Simulation summary

formula, symmetry, case, functional, result
indium arsenide, -, H at an interstitial site, "the study of a defect (r²SCAN+rVV10, against HSE06's band edges)", defect formation enthalpy at mid-gap EF under the growth conditions most favourable to the defect 1.42 eV
cubic perovskite strontium metasilicate, -, Cr replacing Si, "the study of a defect (r²SCAN, against HSE06's band edges)", defect formation enthalpy at mid-gap EF under the growth conditions most favourable to the defect -1.58 eV
SnHgCu2Se3S, "Cm, monoclinic", Br at an interstitial site, "the study of a defect (r²SCAN, against HSE06's band edges)", defect formation enthalpy at mid-gap EF under the growth conditions most favourable to the defect 2.54 eV; interstitial formation energy at mid-gap (elemental reference) 1.46 eV
HgAg2GeSe2S2, "C2, monoclinic", Ti replacing Ge, "the study of a defect (r²SCAN+rVV10, against HSE06's band edges)", defect formation enthalpy at mid-gap EF under the growth conditions most favourable to the defect 0.82 eV
MgAg2GeO4, "I-4, tetragonal", Co at an interstitial site, "the study of a defect (r²SCAN, against HSE06's band edges)", defect formation enthalpy at mid-gap EF under the growth conditions most favourable to the defect 3.77 eV; interstitial formation energy at mid-gap (elemental reference) 0.52 eV
Bi2SrO4, "C2/m, monoclinic", Ge replacing Bi, "the study of a defect (r²SCAN+rVV10, against HSE06's band edges)", defect formation enthalpy at mid-gap EF under the growth conditions most favourable to the defect 1.67 eV
fergusonite lutetium tantalate, "C2/c, monoclinic", Lu antisite on the Ta site, "the study of a defect (r²SCAN, against HSE06's band edges, with one trapped carrier's self-interaction removed)", defect formation enthalpy at mid-gap EF under the growth conditions most favourable to the defect 0.27 eV
brownmillerite In2Sr2O5, "Ima2, orthorhombic", Ni replacing In, "the study of a defect (r²SCAN, against HSE06's band edges)", defect formation enthalpy at mid-gap EF under the growth conditions most favourable to the defect 0.51 eV
NaCl-type magnesium selenide, -, As replacing Se, "the study of a defect (r²SCAN, against HSE06's band edges)", defect formation enthalpy at mid-gap EF under the growth conditions most favourable to the defect 0.83 eV
CdCu2GeTe2Se2, "C2, monoclinic", Al at an interstitial site, "the study of a defect (r²SCAN+rVV10, against HSE06's band edges)", defect formation enthalpy at mid-gap EF under the growth conditions most favourable to the defect 2.78 eV; interstitial formation energy at mid-gap (elemental reference) 0.92 eV
Y3BiO6, R-3, Ag on Bi's site, "the study of a defect (r²SCAN, against HSE06's band edges)", defect formation enthalpy at mid-gap EF under the growth conditions most favourable to the defect -0.87 eV
TiZr2O6, "P4_2/mnm, tetragonal", Pb replacing Zr, "the study of a defect (r²SCAN, against HSE06's band edges, with one trapped carrier's self-interaction removed)", defect formation enthalpy at mid-gap EF under the growth conditions most favourable to the defect 1.16 eV
InGa2N3, Cmc21, Ge on Ga's site, "the study of a defect (r²SCAN, against HSE06's band edges)", defect formation enthalpy at mid-gap EF under the growth conditions most favourable to the defect -1.08 eV
Cd2Ge2AsP3, "C2, monoclinic", B replacing Ge, "the study of a defect (r²SCAN, against HSE06's band edges)", defect formation enthalpy at mid-gap EF under the growth conditions most favourable to the defect 1.33 eV
InGa2As3, Cc, Hg on In's site, "the study of a defect (r²SCAN+rVV10, against HSE06's band edges)", defect formation enthalpy at mid-gap EF under the growth conditions most favourable to the defect 0.51 eV; mid-gap defect formation energy minimised over sites and allowed chemical potentials 0.51 eV
Zr3O3N2, "Cmcm, orthorhombic", Cl at an interstitial site, "the study of a defect (r²SCAN, against HSE06's band edges)", "defect formation enthalpy at mid-gap EF under the growth conditions most favourable to the defect 2.04 eV; Cl_i formation energy (EF at midgap, elemental Cl reference) -0.40 eV"